Simulation summary

Q: What does MACE-MPA-0 (machine-learned potential) give for ordered Sc$_{0.5}$In$_{0.5}$N [#25] (ε$_{biax}$ = -0.75% in the (001) plane)?
A: The mean atomic volume is 12.1 Å^3/atom.

Task: estimate the r²SCAN result for ScAlN2 [R-3m].
Answer: mean atomic volume 9.8 Å^3/atom